First-principles data

compound & symmetry & case & functional & remark & result \\
\hline
CaAsSe3 & P1, #1 & Cl_Se center (site 4 of 6), on 1 of 18 sublattice sites & DFT (LDA) & doubtful: it includes the strain energy of another functional's geometry & substitution energy -0.99 eV \\
Cu2OCl2 & Fddd, #70 & S_Cl center, doped with 12.5% sulfur & DFT-PBEsol & - & density of states within about 0.4 eV of the Fermi level 0.609 states/eV per atom \\
Mg2VO4 & Fd-3m & Al substituting for Mg, 1 in 8 & DFT-PBEsol & - & lattice constant a 8.297 Å; mean distance from the doped site to its 6 nearest neighbours 1.937 Å; change in volume per atom -1.100 % \\
ordered Hf0.75Zr0.25Se1.75Te0.25 & P3m1, #156 & Br_Se center (site 5 of 7), on 1 of 21 sublattice sites & revTPSS & - & density of states within about 0.4 eV of the Fermi level 0.260 states/eV per atom \\
AlCu3Ti2 & P6_3/mmc, #194 & (10-10) facet, t_film = 8.5 Å & r²SCAN+D3(BJ) & - & calculated band gap 0.00 eV \\
Mo2TiWSe8 & Imm2, #44 & - & rVV10 & - & density of states within about 0.4 eV of the Fermi level 0.366 states/eV per atom \\
Ag2W5 & C2/m, #12 & (110) facet, t_film = 13.1 Å & r²SCAN+SOC & - & calculated band gap 0.00 eV \\
GdCuO3 & Pnma & (100) surface, 6.2 Å film & DFT (r2SCAN) & - & largest spin moment on one atom 6.918 μB \\
ordered Cs0.25K0.25Na2.5As & C2/m, #12 & - & MACE-MPA-0 (machine-learned potential) & - & bulk modulus 17 GPa \\
Ca3Mg2Cu2P4 & P-3m1 & neutral Cu-on-P antisite (7-fold site), 33-atom cell, from the pure elements & SevenNet-0 (machine-learned potential) & - & formation energy 2.80 eV \\
ordered SnS0.25Se1.75 & - & Bi_Se center (site 7 of 7) in a sheet, on 1 of 21 sublattice sites & DFT (r2SCAN) & doubtful & work function 5.82 eV \\
CdTl2GeS4 & I-42m, #121 & (001) facet, t_film = 13.0 Å & DFT-PBEsol & - & surface energy 0.82 J/m2 \\